Calculations on NaLiLa$_{6}$Co$_{4}$Zn$_{2}$B$_{4}$ [P4mm] with r²SCAN+rVV10 yield a weighted surface energy γ̄ (Wulff shape) of 0.84 J m-2, a Wulff area ratio A$_{hkl}$/A$_{total}$ for the dominant form of 55 %, a flatness of the minimum-surface-energy crystal shape of 2.67, an elongation of the equilibrium morphology of 1, a sphericity Ψ of the equilibrium particle shape of 0.78 and a ΔE$_{f}$ (5 nm particle) of -0.143 eV/atom.

Calculations on NaMo$_{6}$Sb$_{2}$ [I4/mmm] with DFT-r2SCAN yield a weighted surface energy γ̄ (Wulff shape) of 0.74 J m-2, a Wulff area ratio A$_{hkl}$/A$_{total}$ for the dominant form of 62 %, a flatness of the minimum-surface-energy crystal shape of 3.55, an elongation of the equilibrium morphology of 1, a sphericity Ψ of the equilibrium particle shape of 0.69 and a ΔE$_{f}$ (5 nm particle) of 0.103 eV/atom.

Calculations on TiGa$_{2}$Ge [I4/mmm] with DFT-r2SCAN yield a weighted surface energy γ̄ (Wulff shape) of 0.55 J m-2, a Wulff area ratio A$_{hkl}$/A$_{total}$ for the dominant form of 92 %, a flatness of the minimum-surface-energy crystal shape of 1, an elongation of the equilibrium morphology of 1, a sphericity Ψ of the equilibrium particle shape of 0.87 and a ΔE$_{f}$ (5 nm particle) of -0.206 eV/atom.

With DFT-r2SCAN, we obtain for CaIrO$_{3}$ [Pnma] a weighted surface energy γ̄ (Wulff shape) of 1.44 J m-2, a Wulff area ratio A$_{hkl}$/A$_{total}$ for the dominant form of 29 %, a flatness of the minimum-surface-energy crystal shape of 1.07, an elongation of the equilibrium morphology of 1.04, a sphericity Ψ of the equilibrium particle shape of 0.95 and a ΔE$_{f}$ (5 nm particle) of -1.732 eV/atom.

Calculations on Nb$_{5}$N$_{6}$ [C2/m] with DFT-r2SCAN yield a weighted surface energy γ̄ (Wulff shape) of 1.32 J m-2, a Wulff area ratio A$_{hkl}$/A$_{total}$ for the dominant form of 67 %, a flatness of the minimum-surface-energy crystal shape of 1, an elongation of the equilibrium morphology of 1.08, a sphericity Ψ of the equilibrium particle shape of 0.82 and a ΔE$_{f}$ (5 nm particle) of -1.083 eV/atom.

With DFT-r2SCAN, we obtain for KBa$_{4}$O$_{4}$ [I4/m] (remark: with most of the surface rearranged) a weighted surface energy γ̄ (Wulff shape) of 0.33 J m-2, a Wulff area ratio A$_{hkl}$/A$_{total}$ for the dominant form of 37 %, a flatness of the minimum-surface-energy crystal shape of 1, an elongation of the equilibrium morphology of 1.12, a sphericity Ψ of the equilibrium particle shape of 0.89 and a ΔE$_{f}$ (5 nm particle) of -2.289 eV/atom.

Calculations on Mg4Ir7Ge6 [Im-3m] with DFT-r2SCAN yield a weighted surface energy γ̄ (Wulff shape) of 1.59 J m-2, a flatness of the minimum-surface-energy crystal shape of 1, an elongation of the equilibrium morphology of 1, a sphericity Ψ of the equilibrium particle shape of 0.97 and a ΔE$_{f}$ (5 nm particle) of -0.295 eV/atom.

Calculations on SrZr$_{4}$N$_{5}$ [C2/m] with DFT-PBEsol yield a weighted surface energy γ̄ (Wulff shape) of 1.22 J m-2, a Wulff area ratio A$_{hkl}$/A$_{total}$ for the dominant form of 63 %, a flatness of the minimum-surface-energy crystal shape of 1.09, an elongation of the equilibrium morphology of 1.02, a sphericity Ψ of the equilibrium particle shape of 0.83 and a ΔE$_{f}$ (5 nm particle) of -1.558 eV/atom.

Calculations on Ba3IrO6 [P21/c] with DFT-r2SCAN yield a weighted surface energy γ̄ (Wulff shape) of 0.77 J m-2, a Wulff area ratio A$_{hkl}$/A$_{total}$ for the dominant form of 41 %, a flatness of the minimum-surface-energy crystal shape of 1.08, an elongation of the equilibrium morphology of 1.06, a sphericity Ψ of the equilibrium particle shape of 0.92 and a ΔE$_{f}$ (5 nm particle) of -2.151 eV/atom.

Calculations on BaGeO$_{3}$ [P2$_{1}$/c] with DFT-r2SCAN yield a weighted surface energy γ̄ (Wulff shape) of 0.55 J m-2, a Wulff area ratio A$_{hkl}$/A$_{total}$ for the dominant form of 41 %, a flatness of the minimum-surface-energy crystal shape of 1.55, an elongation of the equilibrium morphology of 1.04, a sphericity Ψ of the equilibrium particle shape of 0.84 and a ΔE$_{f}$ (5 nm particle) of -2.395 eV/atom.

With DFT-r2SCAN, we obtain for Li6SrPb2O6 [R-3] a weighted surface energy γ̄ (Wulff shape) of 0.38 J m-2, a Wulff area ratio A$_{hkl}$/A$_{total}$ for the dominant form of 47 %, a flatness of the minimum-surface-energy crystal shape of 1.1, an elongation of the equilibrium morphology of 1, a sphericity Ψ of the equilibrium particle shape of 0.89 and a ΔE$_{f}$ (5 nm particle) of -1.785 eV/atom.

With r²SCAN+rVV10, we obtain for Hf$_{3}$CoCu$_{5}$ [P$\bar{6}$2m] (face: (0 0 1)) a weighted surface energy γ̄ (Wulff shape) of 2.20 J m-2, a flatness of the minimum-surface-energy crystal shape of 1.07, an elongation of the equilibrium morphology of 1, a ΔE$_{f}$ (5 nm particle) of 0.152 eV/atom and an area fraction of {0001} facets in the Wulff shape of 6 %.

Calculations on LaErPt$_{4}$ [F$\bar{4}$3m] (face: (1 0 0)) with DFT-PBEsol yield a weighted surface energy γ̄ (Wulff shape) of 1.62 J m-2, a flatness of the minimum-surface-energy crystal shape of 1, an elongation of the equilibrium morphology of 1, a sphericity Ψ of the equilibrium particle shape of 0.98, a ΔE$_{f}$ (5 nm particle) of -0.852 eV/atom and an area fraction of {100} facets in the Wulff shape of 19 %.

With DFT-r2SCAN, we obtain for YZr$_{2}$N$_{3}$ [P4/nmm] a weighted surface energy γ̄ (Wulff shape) of 1.21 J m-2, a Wulff area ratio A$_{hkl}$/A$_{total}$ for the dominant form of 56 %, a flatness of the minimum-surface-energy crystal shape of 1.24, an elongation of the equilibrium morphology of 1 and a ΔE$_{f}$ (5 nm particle) of -1.778 eV/atom.

Calculations on CeZr$_{2}$CN$_{2}$ [C2/m] with DFT-r2SCAN yield a weighted surface energy γ̄ (Wulff shape) of 1.22 J m-2, a Wulff area ratio A$_{hkl}$/A$_{total}$ for the dominant form of 59 %, a flatness of the minimum-surface-energy crystal shape of 1.4, an elongation of the equilibrium morphology of 1.02, a sphericity Ψ of the equilibrium particle shape of 0.80 and a ΔE$_{f}$ (5 nm particle) of -1.387 eV/atom.

Calculations on Ta$_{5}$S$_{2}$ [I4/mmm] with DFT-r2SCAN yield a weighted surface energy γ̄ (Wulff shape) of 0.34 J m-2, a Wulff area ratio A$_{hkl}$/A$_{total}$ for the dominant form of 87 %, a flatness of the minimum-surface-energy crystal shape of 13.59, an elongation of the equilibrium morphology of 1 and a sphericity Ψ of the equilibrium particle shape of 0.38.

Calculations on LaTh$_{3}$Ru$_{4}$ [P2$_{1}$/m] with DFT-r2SCAN yield a weighted surface energy γ̄ (Wulff shape) of 1.02 J m-2, a Wulff area ratio A$_{hkl}$/A$_{total}$ for the dominant form of 38 %, a flatness of the minimum-surface-energy crystal shape of 1.57, an elongation of the equilibrium morphology of 1.05, a sphericity Ψ of the equilibrium particle shape of 0.88 and a ΔE$_{f}$ (5 nm particle) of -0.240 eV/atom.

Calculations on BiScO$_{3}$ [Pnma] with DFT-r2SCAN yield a weighted surface energy γ̄ (Wulff shape) of 0.52 J m-2, a Wulff area ratio A$_{hkl}$/A$_{total}$ for the dominant form of 50 %, a flatness of the minimum-surface-energy crystal shape of 1.65, an elongation of the equilibrium morphology of 1.11, a sphericity Ψ of the equilibrium particle shape of 0.80 and a ΔE$_{f}$ (5 nm particle) of -2.420 eV/atom.

Calculations on CsAlTe2 [I4/mcm] with r²SCAN+rVV10 yield a weighted surface energy γ̄ (Wulff shape) of 0.29 J m-2, a Wulff area ratio A$_{hkl}$/A$_{total}$ for the dominant form of 37 %, a flatness of the minimum-surface-energy crystal shape of 1, an elongation of the equilibrium morphology of 1.48, a sphericity Ψ of the equilibrium particle shape of 0.93 and a ΔE$_{f}$ (5 nm particle) of -0.894 eV/atom.

Calculations on CaSb$_{2}$O$_{4}$ [P4$_{2}$/mbc] with DFT-r2SCAN yield a weighted surface energy γ̄ (Wulff shape) of 0.42 J m-2, a Wulff area ratio A$_{hkl}$/A$_{total}$ for the dominant form of 60 %, a flatness of the minimum-surface-energy crystal shape of 1, an elongation of the equilibrium morphology of 1.41, a sphericity Ψ of the equilibrium particle shape of 0.89 and a ΔE$_{f}$ (5 nm particle) of -1.903 eV/atom.

Calculations on Sc$_{2}$Zr$_{2}$GeS$_{8}$ [C2/m] with DFT-r2SCAN yield a weighted surface energy γ̄ (Wulff shape) of 0.22 J m-2, a Wulff area ratio A$_{hkl}$/A$_{total}$ for the dominant form of 65 %, a flatness of the minimum-surface-energy crystal shape of 4.72, an elongation of the equilibrium morphology of 1.12, a sphericity Ψ of the equilibrium particle shape of 0.61 and a ΔE$_{f}$ (5 nm particle) of -1.628 eV/atom.

Calculations on AlIrO4 [Cmmm] with DFT-r2SCAN yield a weighted surface energy γ̄ (Wulff shape) of 1.45 J m-2, a Wulff area ratio A$_{hkl}$/A$_{total}$ for the dominant form of 42 %, a flatness of the minimum-surface-energy crystal shape of 1.88, an elongation of the equilibrium morphology of 1.01 and a ΔE$_{f}$ (5 nm particle) of -1.711 eV/atom.

Calculations on Fe$_{2}$TcIn [Cmcm] with DFT-r2SCAN yield a weighted surface energy γ̄ (Wulff shape) of 0.77 J m-2, a Wulff area ratio A$_{hkl}$/A$_{total}$ for the dominant form of 71 %, a flatness of the minimum-surface-energy crystal shape of 4.63, an elongation of the equilibrium morphology of 1, a sphericity Ψ of the equilibrium particle shape of 0.63 and a ΔE$_{f}$ (5 nm particle) of 0.158 eV/atom.

Calculations on Cs$_{3}$Ga$_{13}$As$_{10}$ [Pm$\bar{3}$] with r²SCAN+rVV10 yield a weighted surface energy γ̄ (Wulff shape) of 0.65 J m-2, a Wulff area ratio A$_{hkl}$/A$_{total}$ for the dominant form of 52 %, a flatness of the minimum-surface-energy crystal shape of 1, an elongation of the equilibrium morphology of 1, a sphericity Ψ of the equilibrium particle shape of 0.98 and a ΔE$_{f}$ (5 nm particle) of -0.282 eV/atom.